First-principles data

A (010)-oriented surface of Ba3Al2Si2 in No. 71 (10.0 Å thin film) was studied in DFT-r2SCAN (remark: doubtful: it includes the strain energy of another functional's geometry), where its surface energy equals 0.76 J/m2.

BaPtSi3 in No. 107 was studied in optB88-vdW, where its density of states within about 0.4 eV of the Fermi level equals 0.318 states/eV per atom.

Ti4AlSi4Ge3 in No. 5 was studied in PET-OMat-S (machine-learned potential), where its transverse speed of sound in a polycrystal equals 4.104 km/s and its elastic Debye temperature equals 545.8 K.

Within PET-OMat-S (machine-learned potential), Cu4ZrPd3 in No. 229 (remark: doubtful: the cell and its end members may not have kept one structure) is found to have an energy of mixing from CuZr and CuPd in the Pm-3m structure of -22.12 meV/atom.

A nanosheet of MnBi2Te4 in No. 166 (number of layers: 1) was studied in DFT (LDA), where its net moment equals 0.71 μB/atom.

Fe at the Pt position (Fe_Pt) (next to 3 Se and 3 Te) in ordered PtSe1.5Te0.5 in No. 156 (12.5% Fe-doped) was studied in rev-vdW-DF2, where its density of states within about 0.4 eV of the Fermi level equals 0.606 states/eV per atom, its spin polarisation near the Fermi level equals -3.27 %, its net spin moment of the cell equals 0.472 μB and its largest spin moment on one atom equals 0.803 μB.

Within RPBE, a (010) slab of FeCoB2 (approximately 8 Å thick, indexed in the unit cell of the ordered structure) is found to have a net moment of 0.42 μB/atom.

Within DFT-PBE, a (11-20)-oriented surface of hcp ruthenium metal (6.8 Å thin film) is found to have a work function of 4.49 eV. As measured, Ru (hcp, P63/mmc) has a work function of 4.71 eV (298 K).

Within SCAN, a neutral Hf vacancy defect (Vac_Hf) in ordered Hf0.5Ti1.5CN in No. 25 (cell size N_atoms = 32) is found to have a density of states within about 0.4 eV of the Fermi level of 0.198 states/eV per atom.

Within PET-OMat-S (machine-learned potential), the (001) surface of TaW2 in Fmmm (13.5 Å film) is found to have a surface energy of 3.20 J/m2.

Within HSE06@PBE, ilmenite LN is found to have a calculated band gap of 5.88 eV. As measured, LiNbO3 (R3c) has an optical gap of 3.79 eV.

ordered YPtSn0.25Ge0.75 in No. 215 was studied in DFT-PBEsol, where its volume equals 22.1 Å³/atom.

Within DFT-r2SCAN, tetragonal lead titanium oxide is found to have a lattice constant a of 3.867 Å and a lattice constant c of 4.364 Å. As measured, PbTiO3 (P4mm) has a = 3.9, c = 4.14 Å (tetragonal perovskite (E2_1)).

Within RPBE, a (001)-oriented surface of ordered Al0.5Ga0.5P in No. 59 (14.4 Å thin film) is found to have a density of states within about 0.2 eV of the Fermi level of 0.366 states/eV per atom.

Ru4IrCu3Al6 in Amm2 was studied in DFT-r2SCAN, where its lattice constant a equals 3.014 Å, its lattice constant b equals 4.124 Å and its lattice constant c equals 29.57 Å.

Within LAK, a neutral As vacancy defect (Vac_As) in B1 aluminium arsenide (cell size N_atoms = 54) is found to have a density of states within about 0.4 eV of the Fermi level of 0.254 states/eV per atom.

BiSbSeTe2 in C2/m was studied in MACE-MPA-0+D3(BJ) (machine-learned potential), where its lowest optical phonon at the zone centre (negative if imaginary) equals 42.38 cm⁻¹.

ordered Mg0.5Zn0.5Te0.75Se0.25 in No. 160 was studied in DFT-PBEsol, where its hole mass (harmonic mean over directions) equals 0.282 m_e, its shear modulus (Hill average) equals 16.40 GPa, its Young's modulus (Hill average) equals 43.71 GPa, its elastic constant C11 equals 67.63 GPa, its elastic constant C12 equals 30.60 GPa and its elastic constant C13 equals 29.01 GPa.

Ca4Sb2Se in No. 187 was studied in DFT-HSE06, where its calculated smallest direct gap equals 1.837 eV.

Within r²SCAN+rVV10, Cl substituting for S (site 1 of 3) in NbSnS3Se in P3m1 (16.7% Cl) is found to have a density of states within about 0.4 eV of the Fermi level of 0.354 states/eV per atom.

Within DFT-r2SCAN, Mg at the In position (Mg_In) in Ga2InN3 in No. 156 (substitution level 1/4) (remark: doubtful: it includes the strain energy of another functional's geometry) is found to have a substitution energy of -0.56 eV.

A (100)-oriented surface of MgZnHgTe3 in No. 44 (11.2 Å thin film) was studied in DFT-PBEsol, where its surface energy equals 0.28 J/m2.

CaLa in No. 221 was studied in DFT-PBE, where its volume equals 39.1 Å³/atom.

Within vdW-DF, CaZnMn4Se8 in No. 216 (remark: not the ground state) is found to have a calculated band gap of 0.00 eV.